| compound | symmetry | case | functional | remark | result |
|---|---|---|---|---|---|
| RbAu5 | P6/mmm | - | vdW-DF-cx | - | electronic DOS in a window of about ±0.2 eV centered on the Fermi energy 0.213 states/eV per atom |
| ZrCo2 | Fd-3m | - | PBE | - | electronic DOS in a window of about ±0.2 eV centered on the Fermi energy 1.233 states/eV per atom |
| actinium nitride | P6_3mc | - | LDA | - | electronic DOS in a window of about ±0.2 eV centered on the Fermi energy 0.076 states/eV per atom |
| CaMgSn2 | P4/mmm | - | PBE | - | electronic DOS in a window of about ±0.2 eV centered on the Fermi energy 0.432 states/eV per atom |
| WNbS2Te2 | P-6m2 | - | PBE | - | electronic DOS in a window of about ±0.2 eV centered on the Fermi energy 0.651 states/eV per atom |
| Pd2GeSi | P21/m | +2.25% biaxial strain in the (010) plane, other dimensions held | r2SCAN | - | electronic DOS in a window of about ±0.2 eV centered on the Fermi energy 0.265 states/eV per atom |
| MnP-type platinum monogermanide | Pnma | (001) biaxial strain, ε = +0.75% | rSCAN | - | electronic DOS in a window of about ±0.2 eV centered on the Fermi energy 0.225 states/eV per atom |
| TiVSe2Te2 | - | sheet, biaxial strain ε∥ = +2% | LDA | - | electronic DOS in a window of about ±0.2 eV centered on the Fermi energy 0.635 states/eV per atom; spin polarisation in the vicinity of the Fermi level 48.92 %; maximum local spin moment 1.009 Bohr magnetons |
| FeCo2NiB4 | Pm | under uniaxial strain of +2% in the [010] direction, other dimensions fixed | PBEsol | doubtful | electronic DOS in a window of about ±0.2 eV centered on the Fermi energy 0.201 states/eV per atom |
| VGa2 | P6422 | - | PBE | - | electronic DOS in a window of about ±0.2 eV centered on the Fermi energy 0.913 states/eV per atom |
| NiCoAl | F-43m | (001) biaxial strain, ε = -2.25% | vdW-DF-C09 | - | electronic DOS in a window of about ±0.2 eV centered on the Fermi energy 1.556 states/eV per atom; average Fermi velocity 1.636 10⁵ m/s; spin polarisation in the vicinity of the Fermi level -65.54 %; maximum local spin moment 0.660 Bohr magnetons |
| rock-salt TiN | Fm-3m | +0.75% biaxial strain in the (110) plane | r2SCAN | - | electronic DOS in a window of about ±0.2 eV centered on the Fermi energy 0.411 states/eV per atom; average Fermi velocity 7.298 10⁵ m/s |
| WNBr | P-6m2 | - | PBE | - | electronic DOS in a window of about ±0.2 eV centered on the Fermi energy 0.811 states/eV per atom |
| HfMoS4 | P-6m2 | - | r2SCAN+rVV10 | doubtful | electronic DOS in a window of about ±0.2 eV centered on the Fermi energy 0.124 states/eV per atom |
| SrHg | Pm-3m | - | r2SCAN | - | electronic DOS in a window of about ±0.2 eV centered on the Fermi energy 0.650 states/eV per atom; average Fermi velocity 6.649 10⁵ m/s |
| Pt6AgIn | P4/mmm | +1% biaxial strain in the (110) plane | r2SCAN | - | electronic DOS in a window of about ±0.2 eV centered on the Fermi energy 0.874 states/eV per atom; strain energy per atom 2.735 meV atom⁻¹; mean in-plane stress (negative in compression) 2.783 GPa |